rhombohedral Bi₂MnSnO₆ [R3, rhombohedral]
functional: r2SCAN+U shifted to the HSE06 gap
onset of direct absorption at 1 per μm: 3.63 eV
calculated onset above band gap: 0.32 eV
onset of direct absorption at 10 per μm: 3.96 eV
direct absorption at 589 nm: 0.00 per μm
efficiency of an ideal solar cell 0.5 μm thick by direct absorption: 0.9 %

monoclinic Cs₂BaSrBr₆ [P2₁/c, monoclinic]
functional: r2SCAN+rVV10 shifted to the HSE06 gap
onset of direct absorption at 1 per μm: 5.91 eV
calculated onset above band gap: 0.05 eV
onset of direct absorption at 10 per μm: 6.52 eV
direct absorption at 589 nm: 0.00 per μm
efficiency of an ideal solar cell 0.5 μm thick by direct absorption: 0.0 %

CsU(PO4)2 [C2/m]
functional: r2SCAN+U shifted to the HSE06 gap
onset of direct absorption at 1 per μm: 4.44 eV
calculated onset above band gap: 0.39 eV
onset of direct absorption at 10 per μm: 4.56 eV
direct absorption at 589 nm: 0.00 per μm
efficiency of an ideal solar cell 0.5 μm thick by direct absorption: 0.0 %

rhombohedral NaSr₃RuO₆ [R-3c, rhombohedral]
functional: r2SCAN shifted to the HSE06 gap
onset of direct absorption at 1 per μm: 2.94 eV
calculated onset above band gap: 0.01 eV
onset of direct absorption at 10 per μm: 3.02 eV
direct absorption at 589 nm: 0.00 per μm
efficiency of an ideal solar cell 0.5 μm thick by direct absorption: 4.3 %

monoclinic Rb₂KUBr₆ [C2/m, monoclinic]
functional: r2SCAN+U shifted to the HSE06 gap
onset of direct absorption at 1 per μm: 3.18 eV
calculated onset above band gap: 0.31 eV
onset of direct absorption at 10 per μm: 3.36 eV
direct absorption at 589 nm: 0.00 per μm
efficiency of an ideal solar cell 0.5 μm thick by direct absorption: 2.6 %

orthorhombic zinc nitride fluoride [Pna2₁, orthorhombic]
functional: r2SCAN shifted to the HSE06 gap
onset of direct absorption at 1 per μm: 3.41 eV
calculated onset above band gap: 0.26 eV
onset of direct absorption at 10 per μm: 4.55 eV
direct absorption at 589 nm: 0.00 per μm
efficiency of an ideal solar cell 0.5 μm thick by direct absorption: 1.6 %

CeNiCl6 [P-31m]
functional: r2SCAN+U+rVV10 shifted to the HSE06 gap
onset of direct absorption at 1 per μm: 3.01 eV
calculated onset above band gap: 0.14 eV
onset of direct absorption at 10 per μm: 3.13 eV
direct absorption at 589 nm: 0.00 per μm
efficiency of an ideal solar cell 0.5 μm thick by direct absorption: 4.5 %

triclinic CsCd₂VCl₈ [P-1, triclinic]
functional: r2SCAN+U+rVV10 shifted to the HSE06 gap
onset of direct absorption at 1 per μm: 3.01 eV
calculated onset above band gap: 0.11 eV
onset of direct absorption at 10 per μm: 5.24 eV
direct absorption at 589 nm: 0.00 per μm
efficiency of an ideal solar cell 0.5 μm thick by direct absorption: 2.8 %

α′-calcium borohydride [I-42d, tetragonal]
functional: r2SCAN shifted to the HSE06 gap
onset of direct absorption at 1 per μm: 6.92 eV
calculated onset above band gap: 0.29 eV
onset of direct absorption at 10 per μm: 7.04 eV
direct absorption at 589 nm: 0.00 per μm
efficiency of an ideal solar cell 0.5 μm thick by direct absorption: 0.0 %

monoclinic C₃H₉ClOPdS [P2₁/c, monoclinic]
functional: r2SCAN+rVV10 shifted to the HSE06 gap
onset of direct absorption at 1 per μm: 4.19 eV
calculated onset above band gap: 0.04 eV
onset of direct absorption at 10 per μm: 4.25 eV
direct absorption at 589 nm: 0.00 per μm
efficiency of an ideal solar cell 0.5 μm thick by direct absorption: 0.0 %

monoclinic AgSeF₅ [Cc, monoclinic]
functional: r2SCAN shifted to the HSE06 gap
onset of direct absorption at 1 per μm: 5.65 eV
calculated onset above band gap: 0.14 eV
onset of direct absorption at 10 per μm: 6.23 eV
direct absorption at 589 nm: 0.00 per μm
efficiency of an ideal solar cell 0.5 μm thick by direct absorption: 0.0 %

trigonal NiFe₂Br₆Cl₂ [P-3, trigonal]
functional: r2SCAN+U+rVV10 shifted to the HSE06 gap
onset of direct absorption at 1 per μm: 2.90 eV
calculated onset above band gap: 0.29 eV
onset of direct absorption at 10 per μm: 2.99 eV
direct absorption at 589 nm: 0.00 per μm
efficiency of an ideal solar cell 0.5 μm thick by direct absorption: 5.1 %

h-yttrium orthoferrite [P6₃/mmc, hexagonal]
functional: r2SCAN+U shifted to the HSE06 gap
onset of direct absorption at 1 per μm: 3.10 eV
calculated onset above band gap: 0.00 eV
onset of direct absorption at 10 per μm: 3.16 eV
direct absorption at 589 nm: 0.00 per μm
efficiency of an ideal solar cell 0.5 μm thick by direct absorption: 3.5 %

C11H12Cl2N2OS [P-1]
functional: r2SCAN+rVV10 shifted to the HSE06 gap
onset of direct absorption at 1 per μm: 4.16 eV
calculated onset above band gap: 0.04 eV
onset of direct absorption at 10 per μm: 4.61 eV
direct absorption at 589 nm: 0.00 per μm
efficiency of an ideal solar cell 0.5 μm thick by direct absorption: 0.0 %

orthorhombic RbSi₂O₄(OH) [Pna2₁, orthorhombic]
functional: r2SCAN shifted to the HSE06 gap
onset of direct absorption at 1 per μm: 7.12 eV
calculated onset above band gap: 0.40 eV
onset of direct absorption at 10 per μm: 8.69 eV
direct absorption at 589 nm: 0.00 per μm
efficiency of an ideal solar cell 0.5 μm thick by direct absorption: 0.0 %

tetragonal Cs₃RbH₄ [I4/mmm, tetragonal]
functional: r2SCAN+rVV10 shifted to the HSE06 gap
onset of direct absorption at 1 per μm: 3.23 eV
calculated onset above band gap: 0.08 eV
onset of direct absorption at 10 per μm: 3.88 eV
direct absorption at 589 nm: 0.00 per μm
efficiency of an ideal solar cell 0.5 μm thick by direct absorption: 2.7 %

monoclinic niobium oxynitride [C2/m, monoclinic]
functional: r2SCAN shifted to the HSE06 gap
onset of direct absorption at 1 per μm: 2.97 eV
calculated onset above band gap: 0.13 eV
onset of direct absorption at 10 per μm: 3.32 eV
direct absorption at 589 nm: 0.00 per μm
efficiency of an ideal solar cell 0.5 μm thick by direct absorption: 4.7 %

orthorhombic trithallium lead pentabromide [P2₁2₁2₁, orthorhombic]
functional: r2SCAN shifted to the HSE06 gap + SOC
onset of direct absorption at 1 per μm: 3.13 eV
calculated onset above band gap: 0.03 eV
onset of direct absorption at 10 per μm: 3.31 eV
direct absorption at 589 nm: 0.00 per μm
efficiency of an ideal solar cell 0.5 μm thick by direct absorption: 3.2 %

monoclinic Cs₂LiF₃ [C2/m, monoclinic]
functional: r2SCAN shifted to the HSE06 gap
onset of direct absorption at 1 per μm: 8.20 eV
calculated onset above band gap: 0.18 eV
onset of direct absorption at 10 per μm: 8.83 eV
direct absorption at 589 nm: 0.00 per μm
efficiency of an ideal solar cell 0.5 μm thick by direct absorption: 0.0 %

triclinic CdSnGe₂Cl₈ [P-1, triclinic]
functional: r2SCAN+rVV10 shifted to the HSE06 gap
onset of direct absorption at 1 per μm: 3.67 eV
calculated onset above band gap: 0.33 eV
onset of direct absorption at 10 per μm: 3.91 eV
direct absorption at 589 nm: 0.00 per μm
efficiency of an ideal solar cell 0.5 μm thick by direct absorption: 0.6 %

monoclinic KMg₃Pd(AsO₄)₃ [C2/c, monoclinic]
functional: r2SCAN shifted to the HSE06 gap
onset of direct absorption at 1 per μm: 3.92 eV
calculated onset above band gap: 0.70 eV
onset of direct absorption at 10 per μm: 5.50 eV
direct absorption at 589 nm: 0.00 per μm
efficiency of an ideal solar cell 0.5 μm thick by direct absorption: 0.6 %

monoclinic BaAg₂SnF₈ [P2/m, monoclinic]
functional: r2SCAN shifted to the HSE06 gap
onset of direct absorption at 1 per μm: 4.45 eV
calculated onset above band gap: 1.01 eV
onset of direct absorption at 10 per μm: 7.35 eV
direct absorption at 589 nm: 0.00 per μm
efficiency of an ideal solar cell 0.5 μm thick by direct absorption: 0.1 %

triclinic C₂₀H₂₄N₄O₈ [P-1, triclinic]
functional: r2SCAN+rVV10 shifted to the HSE06 gap
onset of direct absorption at 1 per μm: 3.89 eV
calculated onset above band gap: 1.22 eV
onset of direct absorption at 10 per μm: 3.94 eV
direct absorption at 589 nm: 0.00 per μm
efficiency of an ideal solar cell 0.5 μm thick by direct absorption: 1.4 %

trigonal LaAlNpO₆ [P-31c, trigonal]
functional: r2SCAN shifted to the HSE06 gap
onset of direct absorption at 1 per μm: 3.78 eV
calculated onset above band gap: 0.14 eV
onset of direct absorption at 10 per μm: 4.64 eV
direct absorption at 589 nm: 0.00 per μm
efficiency of an ideal solar cell 0.5 μm thick by direct absorption: 0.3 %